| Formula | Space group | Case | Theory | Result |
|---|---|---|---|---|
| ScZr<sub>7</sub> | Immm | - | r²SCAN | N(E) within ~0.2 eV of E<sub>F</sub> 0.658 states/eV per atom |
| NbPtS2Se2 | Pm | at 3 GPa | rev-vdW-DF2 | average volume per atom 19.0 Å³ per atom |